{"compound": "gaseous AlH(nBu)", "system": "name: butylhydridoaluminium", "method": "binary-encounter-Bethe (BEB) theory on Hartree-Fock orbitals with an ωB97M-V threshold", "remark": "not checked against measurements", "total electron-impact ionization cross section at 50 eV [Å²]": 14.2, "total electron-impact ionization cross section at 70 eV [Å²]": 14.7, "total electron-impact ionization cross section at 100 eV [Å²]": 13.9, "total electron-impact ionization cross section at 200 eV [Å²]": 10.7, "total electron-impact ionization cross section at 500 eV [Å²]": 6.10, "total electron-impact ionization cross section at 1000 eV [Å²]": 3.66}
{"compound": "gaseous SiH2(OMe2)", "system": "name: (dimethyl ether)dihydridosilicon", "method": "binary-encounter-Bethe (BEB) theory on Hartree-Fock orbitals with an ωB97M-V threshold", "remark": "not checked against measurements", "total electron-impact ionization cross section at 50 eV [Å²]": 11.4, "total electron-impact ionization cross section at 70 eV [Å²]": 11.7, "total electron-impact ionization cross section at 100 eV [Å²]": 11.2, "total electron-impact ionization cross section at 200 eV [Å²]": 8.67, "total electron-impact ionization cross section at 500 eV [Å²]": 5.01, "total electron-impact ionization cross section at 1000 eV [Å²]": 3.02}
{"compound": "gaseous MoMe(CO)3", "system": "name: tricarbonyl(methyl)molybdenum", "method": "binary-encounter-Bethe (BEB) theory on Hartree-Fock orbitals with an ωB97M-V threshold", "remark": "not checked against measurements; Hartree-Fock's electronic state may differ from DFT's", "total electron-impact ionization cross section at 50 eV [Å²]": 14.1, "total electron-impact ionization cross section at 70 eV [Å²]": 15.4, "total electron-impact ionization cross section at 100 eV [Å²]": 15.5, "total electron-impact ionization cross section at 200 eV [Å²]": 12.9, "total electron-impact ionization cross section at 500 eV [Å²]": 7.86, "total electron-impact ionization cross section at 1000 eV [Å²]": 4.85}
{"compound": "gaseous Al(EtCp)Me", "system": "name: (ethylcyclopentadienyl)(methyl)aluminium", "method": "binary-encounter-Bethe (BEB) theory on Hartree-Fock orbitals with an ωB97M-V threshold", "remark": "not checked against measurements", "total electron-impact ionization cross section at 50 eV [Å²]": 21.6, "total electron-impact ionization cross section at 70 eV [Å²]": 22.4, "total electron-impact ionization cross section at 100 eV [Å²]": 21.5, "total electron-impact ionization cross section at 200 eV [Å²]": 16.6, "total electron-impact ionization cross section at 500 eV [Å²]": 9.60, "total electron-impact ionization cross section at 1000 eV [Å²]": 5.78}
{"compound": "gaseous InMe(NiPr2)", "system": "name: (diisopropylamido)(methyl)indium", "method": "binary-encounter-Bethe (BEB) theory on Hartree-Fock orbitals with an ωB97M-V threshold", "remark": "not checked against measurements", "total electron-impact ionization cross section at 50 eV [Å²]": 23.8, "total electron-impact ionization cross section at 70 eV [Å²]": 25.3, "total electron-impact ionization cross section at 100 eV [Å²]": 24.7, "total electron-impact ionization cross section at 200 eV [Å²]": 19.7, "total electron-impact ionization cross section at 500 eV [Å²]": 11.7, "total electron-impact ionization cross section at 1000 eV [Å²]": 7.14}
{"compound": "gaseous W(CO)3(NH3)", "system": "name: amminetricarbonyltungsten", "method": "binary-encounter-Bethe (BEB) theory on Hartree-Fock orbitals with an ωB97M-V threshold", "remark": "not checked against measurements; Hartree-Fock's electronic state may differ from DFT's", "total electron-impact ionization cross section at 50 eV [Å²]": 16.8, "total electron-impact ionization cross section at 70 eV [Å²]": 17.9, "total electron-impact ionization cross section at 100 eV [Å²]": 17.7, "total electron-impact ionization cross section at 200 eV [Å²]": 14.5, "total electron-impact ionization cross section at 500 eV [Å²]": 8.74, "total electron-impact ionization cross section at 1000 eV [Å²]": 5.36}
{"compound": "gaseous SnMe3", "system": "name: trimethyltin", "method": "binary-encounter-Bethe (BEB) theory on Hartree-Fock orbitals with an ωB97M-V threshold", "remark": "not checked against measurements", "total electron-impact ionization cross section at 50 eV [Å²]": 13.1, "total electron-impact ionization cross section at 70 eV [Å²]": 13.4, "total electron-impact ionization cross section at 100 eV [Å²]": 12.7, "total electron-impact ionization cross section at 200 eV [Å²]": 9.63, "total electron-impact ionization cross section at 500 eV [Å²]": 5.46, "total electron-impact ionization cross section at 1000 eV [Å²]": 3.26}
{"compound": "gaseous Ti(NMe2)2(OH)2", "system": "name: bis(dimethylamido)dihydroxotitanium", "method": "binary-encounter-Bethe (BEB) theory on Hartree-Fock orbitals with an ωB97M-V threshold", "remark": "not checked against measurements; Hartree-Fock's electronic state may differ from DFT's", "total electron-impact ionization cross section at 50 eV [Å²]": 20.2, "total electron-impact ionization cross section at 70 eV [Å²]": 21.9, "total electron-impact ionization cross section at 100 eV [Å²]": 21.8, "total electron-impact ionization cross section at 200 eV [Å²]": 17.9, "total electron-impact ionization cross section at 500 eV [Å²]": 10.8, "total electron-impact ionization cross section at 1000 eV [Å²]": 6.58}
{"compound": "gaseous MgI", "system": "name: magnesium monoiodide", "method": "binary-encounter-Bethe (BEB) theory on Hartree-Fock orbitals with an ωB97M-V threshold", "remark": "not checked against measurements", "total electron-impact ionization cross section at 50 eV [Å²]": 9.46, "total electron-impact ionization cross section at 70 eV [Å²]": 8.89, "total electron-impact ionization cross section at 100 eV [Å²]": 7.83, "total electron-impact ionization cross section at 200 eV [Å²]": 5.42, "total electron-impact ionization cross section at 500 eV [Å²]": 2.87, "total electron-impact ionization cross section at 1000 eV [Å²]": 1.67}
{"compound": "gaseous Si(OSiH3)", "system": "name: (siloxo)silicon", "method": "binary-encounter-Bethe (BEB) theory on Hartree-Fock orbitals with an ωB97M-V threshold", "remark": "not checked against measurements", "total electron-impact ionization cross section at 50 eV [Å²]": 8.92, "total electron-impact ionization cross section at 70 eV [Å²]": 9.04, "total electron-impact ionization cross section at 100 eV [Å²]": 8.51, "total electron-impact ionization cross section at 200 eV [Å²]": 6.46, "total electron-impact ionization cross section at 500 eV [Å²]": 3.67, "total electron-impact ionization cross section at 1000 eV [Å²]": 2.20}
{"compound": "gaseous Ru(CO)4(NMe3)", "system": "name: tetracarbonyl(trimethylamine)ruthenium", "method": "binary-encounter-Bethe (BEB) theory on Hartree-Fock orbitals with an ωB97M-V threshold", "remark": "not checked against measurements; Hartree-Fock's electronic state may differ from DFT's", "total electron-impact ionization cross section at 50 eV [Å²]": 22.7, "total electron-impact ionization cross section at 70 eV [Å²]": 25.0, "total electron-impact ionization cross section at 100 eV [Å²]": 25.3, "total electron-impact ionization cross section at 200 eV [Å²]": 21.2, "total electron-impact ionization cross section at 500 eV [Å²]": 13.0, "total electron-impact ionization cross section at 1000 eV [Å²]": 8.00}
{"compound": "gaseous Fe(acac)", "system": "name: (acetylacetonato)iron", "method": "binary-encounter-Bethe (BEB) theory on Hartree-Fock orbitals with an ωB97M-V threshold", "remark": "not checked against measurements; Hartree-Fock's electronic state may differ from DFT's; a ground state's spin is unsure", "total electron-impact ionization cross section at 50 eV [Å²]": 15.3, "total electron-impact ionization cross section at 70 eV [Å²]": 16.5, "total electron-impact ionization cross section at 100 eV [Å²]": 16.5, "total electron-impact ionization cross section at 200 eV [Å²]": 13.7, "total electron-impact ionization cross section at 500 eV [Å²]": 8.47, "total electron-impact ionization cross section at 1000 eV [Å²]": 5.26}
{"compound": "gaseous CoCp(C2H4)2", "system": "name: (cyclopentadienyl)bis(ethylene)cobalt", "method": "binary-encounter-Bethe (BEB) theory on Hartree-Fock orbitals with an ωB97M-V threshold", "remark": "not checked against measurements; Hartree-Fock's electronic state may differ from DFT's", "total electron-impact ionization cross section at 50 eV [Å²]": 22.0, "total electron-impact ionization cross section at 70 eV [Å²]": 23.7, "total electron-impact ionization cross section at 100 eV [Å²]": 23.5, "total electron-impact ionization cross section at 200 eV [Å²]": 19.4, "total electron-impact ionization cross section at 500 eV [Å²]": 11.8, "total electron-impact ionization cross section at 1000 eV [Å²]": 7.27}
{"compound": "gaseous MoCpCl(CO)3", "system": "name: tricarbonylchloro(cyclopentadienyl)molybdenum", "method": "binary-encounter-Bethe (BEB) theory on Hartree-Fock orbitals with an ωB97M-V threshold", "remark": "not checked against measurements; Hartree-Fock's electronic state may differ from DFT's", "total electron-impact ionization cross section at 50 eV [Å²]": 23.4, "total electron-impact ionization cross section at 70 eV [Å²]": 25.3, "total electron-impact ionization cross section at 100 eV [Å²]": 25.2, "total electron-impact ionization cross section at 200 eV [Å²]": 20.6, "total electron-impact ionization cross section at 500 eV [Å²]": 12.4, "total electron-impact ionization cross section at 1000 eV [Å²]": 7.58}
{"compound": "gaseous In(Me-amd)", "system": "name: (N,N'-dimethylacetamidinato)indium", "method": "binary-encounter-Bethe (BEB) theory on Hartree-Fock orbitals with an ωB97M-V threshold", "remark": "not checked against measurements", "total electron-impact ionization cross section at 50 eV [Å²]": 17.5, "total electron-impact ionization cross section at 70 eV [Å²]": 18.5, "total electron-impact ionization cross section at 100 eV [Å²]": 18.1, "total electron-impact ionization cross section at 200 eV [Å²]": 14.6, "total electron-impact ionization cross section at 500 eV [Å²]": 8.73, "total electron-impact ionization cross section at 1000 eV [Å²]": 5.35}
{"compound": "gaseous BHMe", "system": "name: hydrido(methyl)boron", "method": "binary-encounter-Bethe (BEB) theory on Hartree-Fock orbitals with an ωB97M-V threshold", "remark": "not checked against measurements", "total electron-impact ionization cross section at 50 eV [Å²]": 5.41, "total electron-impact ionization cross section at 70 eV [Å²]": 5.60, "total electron-impact ionization cross section at 100 eV [Å²]": 5.33, "total electron-impact ionization cross section at 200 eV [Å²]": 4.09, "total electron-impact ionization cross section at 500 eV [Å²]": 2.34, "total electron-impact ionization cross section at 1000 eV [Å²]": 1.41}
{"compound": "gaseous InHMe", "system": "name: hydrido(methyl)indium", "method": "binary-encounter-Bethe (BEB) theory on Hartree-Fock orbitals with an ωB97M-V threshold", "remark": "not checked against measurements", "total electron-impact ionization cross section at 50 eV [Å²]": 7.74, "total electron-impact ionization cross section at 70 eV [Å²]": 7.99, "total electron-impact ionization cross section at 100 eV [Å²]": 7.66, "total electron-impact ionization cross section at 200 eV [Å²]": 6.09, "total electron-impact ionization cross section at 500 eV [Å²]": 3.67, "total electron-impact ionization cross section at 1000 eV [Å²]": 2.26}
{"compound": "gaseous SnMe(NMe2)3", "system": "name: tris(dimethylamido)(methyl)tin", "method": "binary-encounter-Bethe (BEB) theory on Hartree-Fock orbitals with an ωB97M-V threshold", "remark": "not checked against measurements", "total electron-impact ionization cross section at 50 eV [Å²]": 28.1, "total electron-impact ionization cross section at 70 eV [Å²]": 29.8, "total electron-impact ionization cross section at 100 eV [Å²]": 29.0, "total electron-impact ionization cross section at 200 eV [Å²]": 23.0, "total electron-impact ionization cross section at 500 eV [Å²]": 13.4, "total electron-impact ionization cross section at 1000 eV [Å²]": 8.12}
{"compound": "gaseous Li(allyl)", "system": "name: (allyl)lithium", "method": "binary-encounter-Bethe (BEB) theory on Hartree-Fock orbitals with an ωB97M-V threshold", "remark": "not checked against measurements", "total electron-impact ionization cross section at 50 eV [Å²]": 9.93, "total electron-impact ionization cross section at 70 eV [Å²]": 10.1, "total electron-impact ionization cross section at 100 eV [Å²]": 9.54, "total electron-impact ionization cross section at 200 eV [Å²]": 7.29, "total electron-impact ionization cross section at 500 eV [Å²]": 4.17, "total electron-impact ionization cross section at 1000 eV [Å²]": 2.50}
{"compound": "gaseous Ge(NMe2)", "system": "name: (dimethylamido)germanium", "method": "binary-encounter-Bethe (BEB) theory on Hartree-Fock orbitals with an ωB97M-V threshold", "remark": "not checked against measurements", "total electron-impact ionization cross section at 50 eV [Å²]": 11.5, "total electron-impact ionization cross section at 70 eV [Å²]": 11.7, "total electron-impact ionization cross section at 100 eV [Å²]": 11.1, "total electron-impact ionization cross section at 200 eV [Å²]": 8.53, "total electron-impact ionization cross section at 500 eV [Å²]": 4.88, "total electron-impact ionization cross section at 1000 eV [Å²]": 2.93}
{"compound": "gaseous RuI(CO)4", "system": "name: tetracarbonyliodoruthenium", "method": "binary-encounter-Bethe (BEB) theory on Hartree-Fock orbitals with an ωB97M-V threshold", "remark": "not checked against measurements; Hartree-Fock's electronic state may differ from DFT's", "total electron-impact ionization cross section at 50 eV [Å²]": 17.7, "total electron-impact ionization cross section at 70 eV [Å²]": 19.1, "total electron-impact ionization cross section at 100 eV [Å²]": 19.0, "total electron-impact ionization cross section at 200 eV [Å²]": 15.7, "total electron-impact ionization cross section at 500 eV [Å²]": 9.54, "total electron-impact ionization cross section at 1000 eV [Å²]": 5.88}
{"compound": "gaseous TeMe(NHMe)", "system": "name: methyl(methylamido)tellurium", "method": "binary-encounter-Bethe (BEB) theory on Hartree-Fock orbitals with an ωB97M-V threshold", "remark": "not checked against measurements", "total electron-impact ionization cross section at 50 eV [Å²]": 12.9, "total electron-impact ionization cross section at 70 eV [Å²]": 13.3, "total electron-impact ionization cross section at 100 eV [Å²]": 12.6, "total electron-impact ionization cross section at 200 eV [Å²]": 9.63, "total electron-impact ionization cross section at 500 eV [Å²]": 5.50, "total electron-impact ionization cross section at 1000 eV [Å²]": 3.30}
{"compound": "gaseous V(OH)2", "system": "name: dihydroxovanadium", "method": "binary-encounter-Bethe (BEB) theory on Hartree-Fock orbitals with an ωB97M-V threshold", "remark": "not checked against measurements; Hartree-Fock's electronic state may differ from DFT's", "total electron-impact ionization cross section at 50 eV [Å²]": 6.36, "total electron-impact ionization cross section at 70 eV [Å²]": 7.03, "total electron-impact ionization cross section at 100 eV [Å²]": 7.20, "total electron-impact ionization cross section at 200 eV [Å²]": 6.24, "total electron-impact ionization cross section at 500 eV [Å²]": 3.95, "total electron-impact ionization cross section at 1000 eV [Å²]": 2.48}
{"compound": "gaseous Ti(OiPr)", "system": "name: isopropoxotitanium", "method": "binary-encounter-Bethe (BEB) theory on Hartree-Fock orbitals with an ωB97M-V threshold", "remark": "not checked against measurements; Hartree-Fock's electronic state may differ from DFT's; a ground state's spin is unsure", "total electron-impact ionization cross section at 50 eV [Å²]": 13.2, "total electron-impact ionization cross section at 70 eV [Å²]": 13.9, "total electron-impact ionization cross section at 100 eV [Å²]": 13.5, "total electron-impact ionization cross section at 200 eV [Å²]": 10.8, "total electron-impact ionization cross section at 500 eV [Å²]": 6.44, "total electron-impact ionization cross section at 1000 eV [Å²]": 3.93}
{"compound": "gaseous Zr(O)H", "system": "name: hydridooxozirconium", "method": "binary-encounter-Bethe (BEB) theory on Hartree-Fock orbitals with an ωB97M-V threshold", "remark": "not checked against measurements; Hartree-Fock's electronic state may differ from DFT's", "total electron-impact ionization cross section at 50 eV [Å²]": 6.80, "total electron-impact ionization cross section at 70 eV [Å²]": 6.97, "total electron-impact ionization cross section at 100 eV [Å²]": 6.70, "total electron-impact ionization cross section at 200 eV [Å²]": 5.30, "total electron-impact ionization cross section at 500 eV [Å²]": 3.13, "total electron-impact ionization cross section at 1000 eV [Å²]": 1.91}
{"compound": "gaseous Rh(CO)(PH3)", "system": "name: carbonyl(phosphine)rhodium", "method": "binary-encounter-Bethe (BEB) theory on Hartree-Fock orbitals with an ωB97M-V threshold", "remark": "not checked against measurements; Hartree-Fock's electronic state may differ from DFT's", "total electron-impact ionization cross section at 50 eV [Å²]": 12.4, "total electron-impact ionization cross section at 70 eV [Å²]": 13.1, "total electron-impact ionization cross section at 100 eV [Å²]": 12.8, "total electron-impact ionization cross section at 200 eV [Å²]": 10.4, "total electron-impact ionization cross section at 500 eV [Å²]": 6.22, "total electron-impact ionization cross section at 1000 eV [Å²]": 3.80}
{"compound": "gaseous Sn(NMe2)2", "system": "name: bis(dimethylamido)tin", "method": "binary-encounter-Bethe (BEB) theory on Hartree-Fock orbitals with an ωB97M-V threshold", "remark": "not checked against measurements", "total electron-impact ionization cross section at 50 eV [Å²]": 19.1, "total electron-impact ionization cross section at 70 eV [Å²]": 20.0, "total electron-impact ionization cross section at 100 eV [Å²]": 19.2, "total electron-impact ionization cross section at 200 eV [Å²]": 15.0, "total electron-impact ionization cross section at 500 eV [Å²]": 8.69, "total electron-impact ionization cross section at 1000 eV [Å²]": 5.24}
{"compound": "gaseous RhCp2", "system": "name: bis(cyclopentadienyl)rhodium", "method": "binary-encounter-Bethe (BEB) theory on Hartree-Fock orbitals with an ωB97M-V threshold", "remark": "not checked against measurements; Hartree-Fock's electronic state may differ from DFT's", "total electron-impact ionization cross section at 50 eV [Å²]": 26.0, "total electron-impact ionization cross section at 70 eV [Å²]": 27.5, "total electron-impact ionization cross section at 100 eV [Å²]": 26.8, "total electron-impact ionization cross section at 200 eV [Å²]": 21.4, "total electron-impact ionization cross section at 500 eV [Å²]": 12.6, "total electron-impact ionization cross section at 1000 eV [Å²]": 7.69}
{"compound": "gaseous Ru(EtCp)Me(CO)", "system": "name: carbonyl(ethylcyclopentadienyl)(methyl)ruthenium", "method": "binary-encounter-Bethe (BEB) theory on Hartree-Fock orbitals with an ωB97M-V threshold", "remark": "not checked against measurements; Hartree-Fock's electronic state may differ from DFT's", "total electron-impact ionization cross section at 50 eV [Å²]": 24.7, "total electron-impact ionization cross section at 70 eV [Å²]": 26.5, "total electron-impact ionization cross section at 100 eV [Å²]": 26.0, "total electron-impact ionization cross section at 200 eV [Å²]": 21.0, "total electron-impact ionization cross section at 500 eV [Å²]": 12.5, "total electron-impact ionization cross section at 1000 eV [Å²]": 7.62}
{"compound": "gaseous B(OH2)", "system": "name: aquaboron", "method": "binary-encounter-Bethe (BEB) theory on Hartree-Fock orbitals with an ωB97M-V threshold", "remark": "not checked against measurements", "total electron-impact ionization cross section at 50 eV [Å²]": 5.32, "total electron-impact ionization cross section at 70 eV [Å²]": 5.37, "total electron-impact ionization cross section at 100 eV [Å²]": 5.06, "total electron-impact ionization cross section at 200 eV [Å²]": 3.90, "total electron-impact ionization cross section at 500 eV [Å²]": 2.26, "total electron-impact ionization cross section at 1000 eV [Å²]": 1.37}
{"compound": "gaseous Mo(dmae)", "system": "name: (2-dimethylaminoethoxo)molybdenum", "method": "binary-encounter-Bethe (BEB) theory on Hartree-Fock orbitals with an ωB97M-V threshold", "remark": "not checked against measurements; Hartree-Fock's electronic state may differ from DFT's", "total electron-impact ionization cross section at 50 eV [Å²]": 18.2, "total electron-impact ionization cross section at 70 eV [Å²]": 19.2, "total electron-impact ionization cross section at 100 eV [Å²]": 18.8, "total electron-impact ionization cross section at 200 eV [Å²]": 15.1, "total electron-impact ionization cross section at 500 eV [Å²]": 8.97, "total electron-impact ionization cross section at 1000 eV [Å²]": 5.47}
{"compound": "gaseous GeMe2(NMe2)", "system": "name: (dimethylamido)dimethylgermanium", "method": "binary-encounter-Bethe (BEB) theory on Hartree-Fock orbitals with an ωB97M-V threshold", "remark": "not checked against measurements", "total electron-impact ionization cross section at 50 eV [Å²]": 16.5, "total electron-impact ionization cross section at 70 eV [Å²]": 17.3, "total electron-impact ionization cross section at 100 eV [Å²]": 16.7, "total electron-impact ionization cross section at 200 eV [Å²]": 13.0, "total electron-impact ionization cross section at 500 eV [Å²]": 7.52, "total electron-impact ionization cross section at 1000 eV [Å²]": 4.53}